{"formula": "NbSe3", "sg": "P21/m", "xc": "r2SCAN+rVV10", "mass per unit volume [g/cc]": 6.30, "decomposition energy ΔEd (compound minus competing phases) [meV/atom]": -23, "atomization energy per atom [eV/atom]": 4.52, "DOS at the Fermi level [per eV per atom]": 0.17, "experiment": "NbSe3 (monoclinic, Pm): density = 6.406 g/cm³"}
{"formula": "BaCaS2", "sg": "P4/n", "xc": "r²SCAN", "volume per atom [Å³/atom]": 28}
{"formula": "La2CoSb3", "sg": "P4/nmm", "xc": "r2SCAN+rVV10", "mass per unit volume [g/cc]": 6.99, "decomposition energy ΔEd (compound minus competing phases) [meV/atom]": 80, "atomization energy per atom [eV/atom]": 4.61, "DOS at the Fermi level [per eV per atom]": 0.38}
{"formula": "Al2SnSi2", "sg": "I41/amd", "xc": "r²SCAN", "mass per unit volume [g/cc]": 3.11, "decomposition energy ΔEd (compound minus competing phases) [meV/atom]": 225, "atomization energy per atom [eV/atom]": 3.73, "DOS at the Fermi level [per eV per atom]": 0.23}
{"formula": "Li3Fe2O5", "sg": "P-1", "case": "double counting: following, bands: pbesol, kelvin: 600", "xc": "PBEsol+DMFT at 600 K", "DMFT magnetic-ion character of the band-edge states (lesser of the two edge values, 0 if there is no gap or a broad band defines it) [%]": 31}
{"formula": "ZrTi3Mn3Fe3Si2", "sg": "P3m1", "xc": "r²SCAN", "E_form [eV/atom]": -0.4}
{"formula": "GeTeSe", "sg": "Pbcn", "xc": "r2SCAN+rVV10", "volume per atom [Å³/atom]": 31}
{"formula": "SrTiInSi2", "sg": "P4/mbm", "xc": "r²SCAN", "total magnetic moment per atom [μB per atom]": 0.0}